Computed values

We ran GGA-PBE on a (0 0 1) slab of alpha-cristobalite silica (7.0 Å film) (remark: doubtful: it includes the strain energy of another functional's geometry) and found that its surface energy is 1.91 J/m2. Experiment gives SiO2 (amorphous) a mean surface energy of 0.259 J/m² (296 K, heat of solution). We ran r²SCAN on a (11-20) slab of HfZr3 (No. 187) (9.5 Å film) (remark: doubtful: it includes the strain energy of another functional's geometry) and found that its surface energy is 1.79 J/m2. We ran r²SCAN on the (010) surface of orthorhombic Cu2GeSe3 (Imm2) (11.9 Å film) (remark: doubtful: it includes the strain energy of another functional's geometry) and found that its surface energy is 0.31 J/m2. We ran GGA-PBEsol on a (1 0 0) slab of zirconium titanate (No. 5) (7.3 Å film) and found that its surface energy is 0.96 J/m2.